| Crystal | Space group | Method | Onset of direct absorption at 1 per μm [eV] | Theoretical onset above band gap [eV] | Onset of direct absorption at 10 per μm [eV] | Direct absorption at 589 nm [per μm] | Efficiency of an ideal solar cell 0.5 μm thick by direct absorption [%] |
|---|---|---|---|---|---|---|---|
| AlF6MgRb | Imma | r2SCAN shifted to the HSE06 gap | 9.27 | 0.36 | 10.28 | 0.00 | 0.0 |
| Li2AgAuI4 | I-42m | r2SCAN+rVV10 shifted to the HSE06 gap | 2.98 | 0.04 | 3.83 | 0.00 | 4.6 |
| C22H36F8I2N2O2 | P-1 | r2SCAN+rVV10 shifted to the HSE06 gap | 3.08 | 0.03 | 3.88 | 0.00 | 0.7 |
| Ag2CaF12 | P-4m2 | r2SCAN+rVV10 shifted to the HSE06 gap | 3.09 | 0.18 | 3.31 | 0.00 | 3.8 |
| Al2O6SiZn | C2/c | r2SCAN shifted to the HSE06 gap | 6.48 | 0.79 | 7.22 | 0.00 | 0.0 |
| F6KTl3 | I4/m | r2SCAN shifted to the HSE06 gap | 4.70 | 0.19 | 4.81 | 0.00 | 0.0 |
| Cl6Mn2Sn | P-31m | r2SCAN+U+rVV10 shifted to the HSE06 gap | 4.08 | 0.01 | 4.20 | 0.00 | 0.0 |
| CaF6InMo | P-31c | r2SCAN+U shifted to the HSE06 gap | 4.12 | 0.13 | 4.70 | 0.00 | 0.0 |
| thortveitite-type indium disilicate | - | r2SCAN shifted to the HSE06 gap | 4.93 | 0.21 | 6.36 | 0.00 | 0.0 |
| germanium(IV) sulfate | C2/c | r2SCAN+rVV10 shifted to the HSE06 gap | 6.45 | 0.38 | 7.35 | 0.00 | 0.0 |
| Bi6O20P4Pb | P-1 | r2SCAN shifted to the HSE06 gap with spin–orbit coupling | 4.29 | 0.13 | 4.60 | 0.00 | 0.0 |
| Ba3S2Se | C2/c | r2SCAN+rVV10 shifted to the HSE06 gap | 3.13 | 0.17 | 3.44 | 0.00 | 3.0 |
| AgCuF3 | C2/m | r2SCAN shifted to the HSE06 gap | 3.29 | 0.11 | 3.50 | 0.00 | 2.3 |
| MgNpO6Y | P-31c | r2SCAN shifted to the HSE06 gap | 3.06 | 0.13 | 4.13 | 0.00 | 3.6 |
| LiTl2MnBr5 | Cmc21 | r2SCAN+U+rVV10 shifted to the HSE06 gap | 3.82 | 0.50 | 4.45 | 0.00 | 0.3 |
| K2AgAcF8 | P-1 | r2SCAN shifted to the HSE06 gap | 2.96 | 0.02 | 4.27 | 0.00 | 4.2 |